Ir(cyclo[C(CH₂)CHCHCHCH])(a) → Ir(a) + cyclo[C(CH₂)CHCHCHCH](a) on the Ir(211) facet precovered by O at 3.7 per nm², slab cell with a surface area of 1.09 nm² | harmonic transition-state theory on r2SCAN+rVV10//rev-vdW-DF2 (remark: the same calculation in rev-vdW-DF2 missed its lab check on clean surfaces' barriers; the barrier may be far too high, as the path may not begin at the reactant's lowest pose; the layer rearranges into a higher form than its reference, and a lower one may exist; DFT didn't follow the whole path) | log10 of the forward rate constant in s⁻¹ at 200 °C -6.2 | log10 of the forward rate constant in s⁻¹ at 300 °C -2.9 | log10 of the forward rate constant in s⁻¹ at 400 °C -0.7 | 300 °C reverse rate constant per site at unit coverages, log10(k/s⁻¹) 0.4
platinum interstitial in amorphous Al₂O₃, charge q = +3, EF − E_VBM = Eg/2, mean of the per-cell minimum-energy sites | r2SCAN+rVV10 on r2SCAN geometries (remark: not checked against measurements; a learned potential made the glass) | insertion energy relative to bulk Pt 6.19 eV | dissolution energy with respect to a free Pt atom 0.08 eV
SiH3(NMe2) adsorbed on bare monoclinic WO3(001), coverage 0.92 per nm², reacted: its Si on 1 O, rearranged, and in the adsorbate 1 Si-H bond opened and 1 N-H bond formed | r2SCAN+rVV10 (remark: not checked against measurements; electrons probably enter the slab's conduction band, so it's sensitive to the cell and method; other products may be lower) | reactive adsorption energy relative to the gas-phase molecule (negative = exothermic) -3.01 eV
InP(111)A-2×2, otherwise clean, reaction H2(g) + CH3* → H* + CH4(g) (exchange with a surface group; the molecule's H atom bonds to the surface group's C atom, and the rest of the molecule stays on the surface) at a surface In atom, P-H at a neighbouring site, 1.80 nm² periodic surface cell | r2SCAN+rVV10 | zero-point vibrational contribution to the activation energy out of the adsorbed precursor state 0.01 eV | ΔE_ZPE of the TS with respect to the separated reactants 0.06 eV | zero-point vibrational contribution to ΔE_ads in the pre-reaction state 0.06 eV | zero-point correction to ΔE_rxn, from the separated reactants to the separated products 0.15 eV
zinc-blende CdTe [F-43m], Au on Cd's site, net spin 1 μB at charge 0 and 0 μB at charge -1 | hybrid DFT (HSE06) | charge-state transition level (-1/0) referenced to the VBM 0.34 eV | charge-state transition level (-1/0) under the CBM 1.18 eV [expt.: CdTe (F-43m): defect level above the valence band 263 meV (for Au, acceptor on Cd site, 1s3/2 ground state), defect level above the valence band 263 meV (for Au, acceptor, Cd site, photoluminescence)]
orthorhombic silicon carbodiimide nitride (Si₂CN₄) [Aea2], Pdᵢ | hybrid DFT (HSE06) | nearest-neighbour Pd–N distance, charge state +2 2.07 angstrom | nearest-neighbour Pd–N distance, charge state +1 2.20 angstrom | nearest-neighbour Pd–C distance, charge state 0 2.08 angstrom | nearest-neighbour Pd–C distance, charge state -1 2.03 angstrom | nearest-neighbour Pd–C distance, charge state -2 2.03 angstrom
amorphous-state AlOF, ligand transfer F* + Zn(CH3)2 → CH3* + ZnF(CH3), which hands CH3 to a top Al atom (originally bonded to 4 F and 2 O), 1.39 nm² slab cell | r2SCAN+rVV10 (remark: not checked against measurements; one site of one small amorphous model; the starting site has a lower form) | adsorption energy before reaction (negative if bound) -0.78 eV | overall reaction energy, separated reactants to separated products 1.18 eV | energy of reaction from the isolated reactants to the adsorbed products, without desorption -0.60 eV | ΔE_des of the gaseous product 1.78 eV
α-dibismuth triselenide, Oᵢ | DD-RSH-CAM | nearest-neighbour O–Se distance, charge state 0 2.08 angstrom | nearest-neighbour O–Bi distance, charge state -2 2.18 angstrom
gaseous GeCl3I, name: trichloroiodogermane | binary-encounter-Bethe (BEB) theory on G0W0 levels//ωB97X-D3(BJ) (remark: not checked against measurements) | electron-impact TICS at 12 eV 0.468 Å² | electron-impact TICS at 15 eV 3.03 Å² | electron-impact TICS at 20 eV 7.71 Å² | electron-impact TICS at 30 eV 13.6 Å² | electron-impact TICS at 50 eV 17.7 Å² | electron-impact TICS at 70 eV 18.0 Å²
Si dangling bond (backed by three C) with added Cl near the interface of nitrided SiO2 on the polar faces of 4H-SiC, 0.7 Å inside 4H-SiC at interface 1 with nitrided SiO₂ (Si face, (0001)) | hybrid DFT (HSE06) (remark: one site in one model; the site was built around H, so may be tight; a lower structure may be missing; not checked against measurements) | dissociation energy for release of a free Cl atom, defect charge q = 0 in both initial and final states 4.14 eV | energy gained on binding a free Cl atom with the Fermi level at the top of the 4H-SiC valence band 2.61 eV | Cl binding energy relative to the gas-phase atom (positive when bound, EF midway between the VBM and CBM of 4H-SiC) 4.14 eV | binding energy relative to an isolated Cl atom with the Fermi level at the conduction band minimum of 4H-SiC (positive = bound) 3.84 eV
amorphous Ga-Zn-O with Ga:Zn = 2:1, O atom (bonded to 4 Ga; to 3 Ga without the defect; 3.50 Å from the defect) at an O vacancy holding one H (charge -1; as H on metal; the missing O was bonded to 3 Ga; nearest metals Ga at 1.6 Å, Ga at 1.7 Å, Ga at 2.2 Å, Zn at 3.3 Å and Ga at 3.5 Å) | LAK on r2SCAN geometries (remark: such values missed their lab check; a learned potential made the glass; metals trap two of the electrons) | ¹⁷O quadrupolar coupling constant C_Q 3.02 MHz
amorphous In-Zn oxide (In:Zn = 1:5), O atom (bonded to 4 Zn; 3.29 Å from the defect) at an O vacancy (charge +2; the missing O was bonded to 1 In and 2 Zn; nearest metals In at 2.1 Å, Zn at 2.3 Å, Zn at 2.4 Å, Zn at 3.1 Å and Zn at 3.1 Å) | HSE06 on r2SCAN geometries (remark: such values missed their lab check; a learned potential made the glass) | ¹⁷O quadrupolar coupling constant C_Q 4.22 MHz